First-principles data

When Si(110)/SiO$_2$ interface with interstitial Fe, graded model (sheet concentration of 1.59×10¹⁴ atoms/cm²) is calculated with HSE06 (remark: energies inside the insulator are largely the cost of charging the slab; an idealized interface; this method failed its lab check), the relative energy of an interstitial in bulk silicon (main interface site as zero) is -0.01 eV and the interfacial interstitial energy relative to the main interface site is 0.00 eV.
We ran a dielectric-dependent hybrid + SOC on the interface of LaAlO$_3$ with SrTiO$_3$, coherently strained to (001)-oriented LaAlO$_3$ (remark: this method failed a lab check: barrier for electrons) and found that its CBO (second layer − the first layer) is -1.863 eV.
When I4/mmm Y2BiO2(101) on Pm-3m TbZn(110) is calculated with r²SCAN+rVV10, the work of separation is 1.77 J/m², the shortest nearest-neighbour distance across the interface is 2.12 Å and the contact potential difference (CPD) is 0.03 eV.
When Y$_5$Si$_3$/Si(001), with La segregated at the interface is calculated with r²SCAN with HSE06 band edges (remark: this method failed its lab check), the φ$_{Bn}$ is 0.15 eV and the φ$_{Bp}$ is 0.96 eV.
When Rh(111) in contact with Li$_2$SiO$_3$(100) is calculated with r²SCAN+rVV10 (remark: this method failed a lab check: a work of adhesion's change between two substrates), the work of separation is 0.57 J/m², the work of adhesion (lesser of the work of separation and twice the metal surface energy) is 0.57 J/m² and the contact angle (CA) is 142 deg.
When Cu alloyed with Te (T = 800 K) is calculated with r2SCAN, the segregation free energy at grain boundaries (ΔF$_{seg}$) is -0.929 eV, the E$_{seg}$,min is -1.244 eV and the volume change per solute atom is 13.357 Å3.
We ran r²SCAN+rVV10 on Ta$_3$AlC$_2$(0001) [P6$_3$/mmc]/NbRh$_3$(111) [Pm$\bar{3}$m] and found that its work of separation is 5.63 J/m², its shortest nearest-neighbour distance across the interface is 2.48 Å and its contact potential difference (CPD) is -0.01 eV.
We ran HSE06 + SOC on Ge/Si0.21875Ge0.78125 on Si0.3125Ge0.6875(001) and found that its CBO (second layer − the first layer) is -0.006 eV, its VBO (first layer − the second layer) is 0.226 eV, its calculated band gap E$_g$ of the first layer is 0.699 eV and its calculated band gap E$_g$ of the second layer is 0.920 eV.
We ran r2SCAN on PtBi/ZnO(0001) and found that its interfacial energy γ is 1.01 J/m².
When an arsenene/Sb$_2$Te$_3$ heterobilayer is calculated with r²SCAN+rVV10, the E$_b$ is 14.45 meV Å⁻², the interfacial distance is 3.482 Å and the interface dipole energy is 0.064 eV.
When W(110) on CuAlO2(01−12) (delafossite structure) is calculated with r²SCAN+rVV10, the film–substrate separation is 1.82 Å.
We ran r²SCAN+rVV10 with HSE06 band edges on R-3c GaBO3(10-14) on Pm-3m SrTiO3(110) and found that its VBO (film − the substrate) is -1.07 eV and its CBO (film − the substrate) is 1.90 eV.
We ran r²SCAN+rVV10 with HSE06 band edges on a TiS$_2$(0001) [P$\bar{3}$m1]/Lu$_2$O$_3$(110) [Ia$\bar{3}$] stack and found that its VBO (film − the substrate) is 0.71 eV and its CBO (film − the substrate) is -4.39 eV.
We ran r2SCAN on interfacial B occupying the Si site in the C54-TiSi$_2$(111)/Si(001) contact (sheet concentration of 0.56×10¹⁴ atoms/cm²) (remark: another sort of site lies lower; the reference site may not be converged; an idealized interface; this method failed its lab check) and found that its segregation energy from bulk Si is -1.06 eV and its dopant segregation energy, C54 TiSi$_2$ bulk to interface is -1.88 eV.
When TiGe2 on BAs(001) is calculated with r2SCAN, the interfacial energy γ is 1.03 J/m².
We ran r²SCAN+rVV10 on Fm-3m NdSe(100) on P-4m2 HgCdTe2(001) [zincblende (100)] (remark: this method failed a lab check: work of separation) and found that its work of separation is 1.04 J/m².
When TaTe$_2$(20$\bar{1}$) [C2/m]/BP(111)B [F$\bar{4}$3m] is calculated with r²SCAN+rVV10 with HSE06 band edges (remark: this method failed a lab check: a barrier's change between two metals on one substrate), the φ$_{Bn}$ is 1.39 eV and the φ$_{Bp}$ is 0.56 eV.
When the interface of K$_{0.5}$Ag$_{0.5}$Nb$_{0.5}$Sb$_{0.5}$O$_3$ with SrTiO$_3$, coherently strained to (001)-oriented KTaO$_3$ is calculated with a dielectric-dependent hybrid + SOC (remark: this method failed a lab check: barrier for electrons), the CBO (second layer − the first layer) is -0.473 eV.
We ran r2SCAN on ScGe/ZnSe(001) and found that its interfacial energy γ is -0.67 J/m².
When Ni$_2$B(110) [I4/mcm]/TlI(010) [Cmcm] is calculated with r²SCAN+rVV10 (remark: this method failed a lab check: work of separation), the work of separation is 1.20 J/m².
When Cr/AlGaAs$_2$(001) is calculated with r2SCAN, the interfacial energy γ is 1.67 J/m².
When Te in place of Si at the interface of SiO2 on Si(001), graded model (1.69×10¹⁴ per cm²) is calculated with r2SCAN (remark: another sort of site lies lower; energies inside the oxide are probably several eV too high; a lone dopant may differ; an idealized interface; this method failed its lab check), the energy difference ΔE for Si-site substitution in bulk-like Si, measured from the main interface site is 0.99 eV, the relative energy ΔE (Si site, Si atomic layer 6, main interface site = 0) is 1.02 eV, the relative energy (Si site in the 3rd Si atomic layer vs. main interface site) is 1.03 eV, the ΔE (substituting for Si in Si atomic layer 2, relative to the main interface site) is 0.57 eV, the ΔE vs. main interface site (Si site, atomic layer 1 of Si) is 0.00 eV and the interface O-site substitution energy relative to the main interface site is -0.42 eV.
We ran r²SCAN+rVV10 with HSE06 band edges on Ag(001) in contact with baddeleyite-structured HfO$_2$($\bar{1}$11) and found that its φ$_{Bn}$ is 1.64 eV.
We ran r²SCAN+rVV10 on Sr$_2$Ge(001) [Pnma]/C(100) [Fd$\bar{3}$m] and found that its shortest nearest-neighbour distance across the interface is 2.05 Å.